DFT-PBE predicts that cadmium metastannate in No. 12 ((001) biaxial strain, ε = -2%) has a theoretical band gap of 0.55 eV. As measured, unstrained CdSnO3 (perovskite) has a band gap of 3.0 eV.